{"compound": "Mg2Sc2Au2AgZn", "space_group": "P-4m2, #115", "system": "neutral V_Mg defect, 32 atoms/cell", "method": "r2SCAN meta-GGA", "average nearest-neighbor outward relaxation at the defect site [Å]": -0.353, "displacement d_max of the most displaced host atom [Å]": 1.305}
{"compound": "MgIrAgIn", "space_group": "F-43m, #216", "system": "neutral V_Ir defect, 32 atoms/cell", "method": "r2SCAN meta-GGA", "average nearest-neighbor outward relaxation at the defect site [Å]": 0.018, "displacement d_max of the most displaced host atom [Å]": 0.035}
{"compound": "Sr3ZnN", "space_group": "Pm-3m, #221", "system": "neutral V_Zn defect, 35 atoms/cell", "method": "r2SCAN meta-GGA", "average nearest-neighbor outward relaxation at the defect site [Å]": 0.061, "displacement d_max of the most displaced host atom [Å]": 0.065}
{"compound": "Ba2CaAu3Sn4", "space_group": "P-4m2, #115", "system": "neutral Ca_Ba defect, 30 atoms/cell", "method": "r2SCAN meta-GGA", "average nearest-neighbor outward relaxation at the defect site [Å]": -0.040, "displacement d_max of the most displaced host atom [Å]": 0.283}
{"compound": "NiCu5Al6", "space_group": "Cmmm", "system": "neutral Al vacancy (next to 6 Al, 6 Cu and 2 Ni), 36-atom cell", "method": "r2SCAN meta-GGA", "remark": "doubtful: a label or description may not fit the structure that was computed", "average nearest-neighbor outward relaxation at the defect site [Å]": -0.041}
{"compound": "Hf3Ti2C2N3", "space_group": "R-3m, #166", "system": "neutral V_C defect, 40 atoms/cell", "method": "r2SCAN meta-GGA", "average nearest-neighbor outward relaxation at the defect site [Å]": 0.096, "displacement d_max of the most displaced host atom [Å]": 0.144}
{"compound": "TaNb2WC3", "space_group": "R3m", "system": "neutral W-on-Ta antisite, 28-atom cell", "method": "r2SCAN meta-GGA", "average nearest-neighbor outward relaxation at the defect site [Å]": -0.015, "displacement d_max of the most displaced host atom [Å]": 0.028}
{"compound": "Fe3Co2Pt3Ni4", "space_group": "Pm, #6", "system": "neutral V_Ni defect (next to 2 Co, 4 Fe and 6 Ni), 24 atoms/cell", "method": "GGA-PBEsol", "average nearest-neighbor outward relaxation at the defect site [Å]": -0.020, "displacement d_max of the most displaced host atom [Å]": 0.088}
{"compound": "GaAl2PSb2", "space_group": "Cm, #8", "system": "neutral V_Sb defect, 30 atoms/cell", "method": "r2SCAN meta-GGA", "average nearest-neighbor outward relaxation at the defect site [Å]": -0.243, "displacement d_max of the most displaced host atom [Å]": 0.658}
{"compound": "Nb2WAlC2", "space_group": "P63mc, #186", "system": "neutral V_C defect (next to 3 Nb and 3 W), 48 atoms/cell", "method": "r2SCAN meta-GGA", "average nearest-neighbor outward relaxation at the defect site [Å]": -0.035, "displacement d_max of the most displaced host atom [Å]": 0.101}
{"compound": "CsAg3Se2", "space_group": "C2/m", "system": "neutral Ag vacancy (next to 7 Ag and 3 Se), 36-atom cell", "method": "r2SCAN meta-GGA", "average nearest-neighbor outward relaxation at the defect site [Å]": -0.101, "displacement d_max of the most displaced host atom [Å]": 0.509}
{"compound": "Na3Ca2TaO6", "space_group": "Fddd, #70", "system": "neutral V_Ca defect, 24 atoms/cell", "method": "r2SCAN meta-GGA", "average nearest-neighbor outward relaxation at the defect site [Å]": 0.158, "displacement d_max of the most displaced host atom [Å]": 0.264}
{"compound": "Hf12Al3Sn", "space_group": "P4/mmm, #123", "system": "neutral Sn_Al defect (site 1 of 2), 32 atoms/cell", "method": "r2SCAN meta-GGA", "average nearest-neighbor outward relaxation at the defect site [Å]": 0.027, "displacement d_max of the most displaced host atom [Å]": 0.042}
{"compound": "Cd8Se3Te5", "space_group": "Cm, #8", "system": "neutral V_Te defect (site 1 of 3), 32 atoms/cell", "method": "r2SCAN meta-GGA", "average nearest-neighbor outward relaxation at the defect site [Å]": -0.373, "displacement d_max of the most displaced host atom [Å]": 0.876}
{"compound": "LiNi2IO6", "space_group": "R3", "system": "neutral O vacancy (4-fold site), 40-atom cell", "method": "GGA-PBEsol", "average nearest-neighbor outward relaxation at the defect site [Å]": 0.093, "displacement d_max of the most displaced host atom [Å]": 0.410}
{"compound": "V2AgO6", "space_group": "P-1, #2", "system": "neutral vanadium-on-Ag antisite, 36 atoms/cell", "method": "GGA-PBEsol", "average nearest-neighbor outward relaxation at the defect site [Å]": -0.237, "displacement d_max of the most displaced host atom [Å]": 0.759}